Calculated properties

Task: estimate the r²SCAN+U result for rhombohedral LiFeGeO4 (R3, #146).
Answer: maximum magnetic moment on an individual atom 3.82 μB, magnetization 0.00 T and energy change from FM to the most stable non-FM ordering -7 meV per magnetic atom

Q: What does r²SCAN+U give for Cu5MgO8 (I-4m2)?
A: The maximum magnetic moment on an individual atom is 0.99 μB and the magnetization is 0.00 T.